Computed values

C6H10F6N2Si (space group P2/c)
functional: r²SCAN+rVV10
calculated lowest direct band-gap energy E_dir: 4.688 eV

Fe2NiB2 (space group P4/mbm)
functional: DFT (PBEsol)
volume per atom: 8.3 Å^3/atom

Pb3Cd2S5 (space group I4/mmm)
functional: AM05
calculated bandgap energy: 0.54 eV

ZrAg3S4 (space group P-43m)
functional: DFT (PBEsol)
VRH Poisson's ratio: 0.331
longitudinal sound velocity vl (polycrystalline): 3.109 km/s
polycrystalline shear wave velocity: 1.563 km/s
Debye temperature from elastic constants: 174.2 K

NaInAs (space group C2/m), (001) in-plane biaxial strain of +1%
functional: HSE06 hybrid DFT
DOS near EF (about ±0.2 eV): 0.021 states/eV per atom

C6Cl6 (space group P21/c), (100) in-plane biaxial strain of +1%
functional: r²SCAN+D3(BJ)
calculated lowest direct band-gap energy E_dir: 3.640 eV

NbOCl2 (space group C2/m)
functional: HSE06+D3
calculated lowest direct band-gap energy E_dir: 1.811 eV

La2Pd4Al3Si (space group P-4m2)
functional: HISS
remark: doubtful
DOS near EF (about ±0.2 eV): 0.447 states/eV per atom